Simulation summary

crystal, symmetry, case, theory, remark, E_form [eV]
SrMoF6, "Fm-3m, No. 225", "neutral V_Mo, supercell size: 32 atoms, reference: pure elements", r2SCAN+rVV10, "doubtful: the run may have ended in a false, metastable or unconverged electronic or spin state", 14.3
Rh3Cu3S8, R-3m, "neutral Rh-on-Cu antisite (4-fold site), 28-atom cell, from the pure elements", r2SCAN+D3(BJ)+SOC, doubtful: it includes the strain energy of another functional's geometry, -0.3